Simulation summary

- In2N6Sc3Y (space group P3m1, no. 156), +3% isotropic strain within the (10-10) plane: DFT (PBEsol) lowest ω_opt(Γ) (< 0 if imaginary) 60.52 cm⁻¹
- S3Zr (space group P2_1/m, no. 11), +2.25% strain along the [100] axis, no transverse cell relaxation: MACE-MPA-0+D3(BJ) (machine-learned potential) lowest ω_opt(Γ) (< 0 if imaginary) 53.97 cm⁻¹